the reaction Ru(acac)3(g) + 9 O2(g) → Ru(s) + 9 CO2(g) + 6 CO(g) + 21/2 H2(g), acac: acetylacetonate by ωB97M-V with measured sublimation enthalpies (remark: this method missed its lab check) → reaction enthalpy at 298 K -31.32 eV
InGaZnO4 in the amorphous phase, O atom (neighbours Ga at 1.86 Å (which has 4 O), Zn at 1.98 Å (4 O), Zn at 2.24 Å (4 O), In at 2.25 Å (5 O); 2.43 Å from the defect) at an O vacancy (charge +2; the missing O was bonded to 2 In, 1 Ga and 1 Zn; nearest metals Ga at 2.1 Å, In at 2.4 Å, Zn at 2.6 Å, In at 2.8 Å and Zn at 3.2 Å), broadening of 1 eV, energy axis shifted so the ZnO peak matches experiment by r2SCAN with half a core hole (remark: not checked against measurements; a learned potential made the glass; includes a lasting rearrangement of the glass) → X-ray absorption cross-section σ at O K-edge peak 1 of 3 1.20 Mb, O K-edge XAS intensity at the top of peak 2 of 3 (as a cross section) 0.86 Mb, O K-edge NEXAFS cross section at the 3rd of 3 maxima 0.42 Mb
gas-phase reaction ZnMe(NiPr2) → ZnMe(NHiPr) + propene by CCSD(T)//PBE0-D3(BJ) (remark: not checked against measurements) → enthalpy of activation at 298 K (one step) 256.5 kJ/mol
amorphous SiO2 with 4.1 OH per nm², bis(ethylcyclopentadienyl)ruthenium adsorbed on a full inhibitor layer of trimethoxy(phenyl)silane (bound by SiPh(OMe)3 + H* → SiC8H11O2* + CH4O; 2.1 per nm²), 1.45 nm² cell by transition-state theory on ωB97M-V//r2SCAN+rVV10 (remark: not checked against measurements; one patch of a glass that a learned potential made; the slab has a lower form; with estimated vibrations) → Arrhenius activation energy for molecular desorption (250 °C) 0.76 eV, log10 of the rate constant for non-dissociative desorption in s⁻¹ at 150 °C 9.1, log10 of the rate constant for non-dissociative desorption in s⁻¹ at 250 °C 10.9, log10 of the rate constant for non-dissociative desorption in s⁻¹ at 350 °C 12.1
a-HfO2 slab with 6.7 surface OH per nm², HfCl4 adsorbed on a full inhibitor layer of ethanol (bound by EtOH + OH* → C2H5O* + H2O; 5.9 per nm²), less one molecule per cell,, 1.19 nm² supercell by transition-state theory on optB88-vdW//r2SCAN+rVV10 (remark: not checked against measurements; it binds more strongly between the inhibitors; one patch of a glass that a learned potential made; rates may be too high at low temperature; with estimated vibrations) → Arrhenius activation energy for molecular desorption (250 °C) 0.66 eV, log10 of the rate constant for non-dissociative desorption in s⁻¹ at 150 °C 8.6, log10 of the rate constant for non-dissociative desorption in s⁻¹ at 250 °C 10.1, log10 of the rate constant for non-dissociative desorption in s⁻¹ at 350 °C 11.1
bare (110)-oriented molybdenum surface, surface Mo atom (bonded to 10 Mo, and to 2 C and Ru of the adsorbate; 0.1 Å above the adsorbate-free surface's top heavy atom; one of 2 alike) beside intact adsorbed RuCp2, coverage 0.89 × 10¹⁴ cm⁻² by PBEsol ΔSCF on r2SCAN+rVV10 geometries (remark: its lab check passed, but had no case like this; partly dissociated, with a bond stretched by over 18%) → Mo 3d5/2 core-level binding energy (CLBE, Fermi-level reference, aligned to one measured peak) 227.80 eV, Mo 3d5/2 relative binding energy (substrate line set to zero) -0.09 eV
monoclinic ZrO2 with 3.0 S-for-O substitutions per nm² on its originally clean (-111) facet, reaction O(surface) + H2S(g) → S(surface) + H2O(g), 1.33 nm² surface cell by rev-vdW-DF2//r2SCAN+rVV10 (remark: not checked against measurements) → integral reaction energy at this coverage, averaged from zero coverage -0.08 eV, incremental reaction energy, averaged from 1.5 per nm² up to this coverage 0.13 eV
amorphous fluorinated silicon oxide (SiOF) with 7 at.% fluorine (simulation cell Si36F8O68), one Ar atom, at the migration bottleneck of one glass model, centred 2.44 Å from the nearest atom before gas insertion, tightest contact 2.76 Å from guest Ar to host F by transition-state theory on r2SCAN+rVV10 (remark: not checked against measurements; the glass is a bond-switching model; uncertain by an order of magnitude or more; a real film may be far more permeable) → base-10 logarithm of the gas permeability of that cell in mol/(m·s·Pa) at 200 °C in the dilute limit -16.9, base-10 logarithm of the gas permeability of that cell in mol/(m·s·Pa) at 400 °C in the dilute limit -15.9, base-10 logarithm of the gas permeability of that cell in mol/(m·s·Pa) at 900 °C in the dilute limit -14.9
substitutional OH on the Se site in a freestanding 2H-MoSe2 monolayer by HSE (remark: not checked against measurements) → formation energy when neutral (from O2 gas, H2 gas and solid Se) -0.32 eV
amorphous Si3N4 with 4.3 NH2 and 4.3 NH per nm², reaction N-H* + Hf(NMe2)4 → N-Hf(NMe2)3* + HNMe2 (Hf(NMe2)4 = tetrakis(dimethylamido)hafnium) at a full inhibitor layer of CF3COOH (bound by CF3COOH + NH2* → C2O2F3* + NH3; 3.4 per nm²), less one molecule per cell,, 1.16 nm² cell by optB88-vdW//r2SCAN+rVV10 (remark: not checked against measurements; its edge-sharing tetrahedra may be unusually reactive; one patch of a glass that a learned potential made; the slab has a lower form) → E_TS relative to the separated reactants -0.30 eV, barrier height measured from the adsorbed state 0.75 eV, transition-state energy difference between the inhibited and uninhibited surfaces (inhibited − uninhibited, each at its best site) 0.64 eV, reaction energy before product desorption, relative to the separated reactants -0.53 eV, ΔE_r for non-interacting reactants going to non-interacting products -0.26 eV
gas-phase reaction e + V(SiH3)Cl3 → SiH3⁺ + VCl3 + 2e by r2SCAN-D4//ωB97X-D3(BJ) (remark: not checked against measurements) → thermodynamic threshold energy at 0 K 9.84 eV
hydroxyl-covered wurtzite-type ZnO(0001) bearing 5.6 bridge-bonded OH groups per square nanometer, Zn atom (in C2H5O3Zn; bonded to C, and to 2 O of the surface) of the adsorbed product of the step O-ZnEt* + O3 → O-Zn(CH2CH2-OOOH)* (earlier: ZnEt2 binds at O-H and loses Et as C2H6), coverage 0.92 × 10¹⁴ cm⁻² by r2SCAN on r2SCAN+rVV10 geometries (remark: the slab has an unscreened polarization field; the product may have lower forms) → ground-state Bader charge of Zn 1.03 e, Bader charge on core-ionised Zn, counting the hole's positive charge 1.58 e, increase in the adsorbate's Bader electron population with the core hole (an overestimate of the charge transfer) 0.26
bare TiN(100), surface Ti atom (bonded to 5 N, and to N of the adsorbate; 0.1 Å below the adsorbate-free surface's top heavy atom; one of 2 alike) beside the adsorbed product of the step Hf(NEtMe)4 → Hf(NEtMe)3* + NEtMe*, coverage 0.86 per nm² by RPBE ΔSCF on r2SCAN+rVV10 geometries (remark: its lab check passed, but had no case like this; its calibration, in a metal, may not carry over; the product may have lower forms) → Ti 2p3/2 core-level binding energy (CLBE, Fermi-level reference, aligned to one measured peak) 454.64 eV
Si vacancy on the Si-terminated (111) surface of CsCl-type RuSi, ideal bulk truncation, energetically most favorable termination by RPBE + transition-state theory with r2SCAN vibrations (remark: the same calculation in r2SCAN missed its lab check on pure metals' adatoms; this ideal face wouldn't be stable in equilibrium) → log10 D_defect (cm²/s) at 300 °C -5.9, log10 of the mass-transfer surface diffusivity δ_s·D_s in cm^3/s at 100 °C, stoichiometric composition -35.7, log10 of the mass-transfer surface diffusivity δ_s·D_s in cm^3/s at 300 °C, stoichiometric composition -26.3, log10 of the mass-transfer surface diffusivity δ_s·D_s in cm^3/s at 400 °C, stoichiometric composition -23.7
Si(100)-p(2×2) (clean, buckled dimers), surface Si atom (bonded to 3 Si, and to N of the adsorbate; 1.5 Å below the adsorbate-free surface's top heavy atom) beside reacted NF3 (split into N (on Si) and 3 × F (on Si)), coverage 0.85 × 10¹⁴ cm⁻² by PBEsol ΔSCF on r2SCAN+rVV10 geometries (remark: other products may be lower) → BE(Si 2p3/2) relative to E_vac of the surface prior to adsorption (single-line experimental calibration) 105.03 eV, Si 2p3/2 relative binding energy (substrate line set to zero) 0.68 eV
gas-phase reaction MoOCl4 + SiH(OSiH3)3 → MoH(O)Cl3 + SiCl(OSiH3)3, second reactant: a molecular model of a hydride; surface modeled: silica by ωB97M-V//ωB97X-D3(BJ) (remark: not checked against measurements) → ΔH of reaction at 298 K -65.3 kJ/mol, reaction free energy ΔG at 100 °C and 1 bar -78.5 kJ/mol, reaction free energy ΔG at 200 °C and 1 bar -81.5 kJ/mol, reaction free energy ΔG at 300 °C and 1 bar -84.4 kJ/mol, reaction free energy ΔG at 400 °C and 1 bar -87.2 kJ/mol
H atom transfer from adsorbed CH2CNH to the Si-terminated NiSi2(111) surface, leaving CH2CN* by rev-vdW-DF2 → N-H separation at the saddle point for the dissociating bond 1.49 Å, modulus of the imaginary harmonic frequency of the transition structure on a rigid slab 1285 cm⁻¹, Q_ads^TS (Bader, net) -1.70 e, zero-point energy correction to the forward activation energy -0.18 eV
RuAl(110) (clean surface), Cl atom (bonded to Al and 2 Ru of the surface; one of 2 alike) of reacted SnCl4 (split into Cl2Sn (on Ru) and 2 × Cl (on Al and Ru)), coverage 1.00 × 10¹⁴ cm⁻² by r2SCAN on r2SCAN+rVV10 geometries (remark: other products may be lower) → ground-state Bader charge of Cl -0.64 e, Bader charge on core-ionised Cl, counting the hole's positive charge -0.11 e, increase in the adsorbate's Bader electron population with the core hole (an overestimate of the charge transfer) 0.59
fluorinated bixbyite In2O3(111), with 3.4 F per nm², ligand transfer F* + AlCl(CH3)2 → CH3* + AlFCl(CH3), which hands CH3 to a top In atom (originally bonded to 3 O and 3 F), 1.78 nm² cell by ωB97M-V//r2SCAN+rVV10 (remark: r2SCAN+rVV10 missed its lab check on barriers; a higher saddle may lie on the way; the barrier may be largely the molecule's release from another site) → barrier height measured from the adsorbed state 1.74 eV, transition state energy with respect to the separated reactants -0.60 eV, reverse activation energy from the adsorbed products 2.39 eV, E_a,overall (largest rise from any state to a later one, incl. desorption) 3.02 eV
a-InGaZnO (In:Ga:Zn = 1:2:1), O atom (bonded to 3 Ga; to 1 In and 2 Ga without the defect; 2.85 Å from the defect) at interstitial H (charge -1; as a hydroxyl; nearest metals Zn at 2.3 Å, Ga at 2.4 Å, Zn at 2.9 Å, In at 2.9 Å and Ga at 3.0 Å) by LAK on r2SCAN geometries (remark: such values missed their lab check; a learned potential made the glass; metals trap two of the electrons, and in HSE06 such forms are almost never as stable as charge +1; includes a lasting rearrangement of the glass) → oxygen-17 quadrupolar coupling C_Q 5.10 MHz
single Cu adatom at an A-type step on Cu(111) with 50% Sb in the edge row, at every other site by transition-state theory on RPBE with r2SCAN+rVV10's prefactor (remark: the same calculation in r2SCAN+rVV10 missed its lab check on barriers; the adatom is metastable, as it's lower once it enters or rearranges the surface; the added element's arrangement is assumed) → per-path rate constant for interlayer hopping down the step at 25 °C 2.4 s⁻¹, per-path rate constant for interlayer hopping down the step at 100 °C 640 s⁻¹, per-path rate constant for interlayer hopping down the step at 250 °C 370000 s⁻¹, per-path rate constant for interlayer hopping down the step at 400 °C 1.2e+07 s⁻¹
Hf0.5Zr0.5O2 in the tetragonal P42/nmc structure with Sr replacing 3.12% of the cations, charge-balanced by vacancies on 1.56% of the O sites, coherent with the (001) plane of the polar phase at -1% biaxial strain, in its own most stable orientation, one SQS supercell (Zr16Hf15SrO63) by r2SCAN+rVV10 (remark: not checked against measurements) → smallest of the three pseudocubic lattice parameters 4.996 Å, pseudocubic lattice parameter b_pc, with a_pc ≤ b_pc ≤ c_pc 5.106 Å, longest pseudocubic lattice constant 5.209 Å
zirconium film strained to the in-plane lattice constant of bare, titanium-terminated TiN(111) by rev-vdW-DF2 (remark: the same calculation in r2SCAN+rVV10 missed its lab check on wetting; the slab's magnetism may be an artefact; a layer relaxed to another structure in this method) → per-atom energy of deposited monolayer 1 relative to the unstrained bulk metal (negative if the film wets the substrate) -0.19 eV, layer-resolved formation energy per atom, ML 2, relative to unstrained bulk metal 0.12 eV, energy per unit area to cover the bare substrate with one monolayer taken from the bulk metal -0.39 J m⁻², per-atom atomization energy of the first adsorbed monolayer, to free atoms and the bare substrate 6.54 eV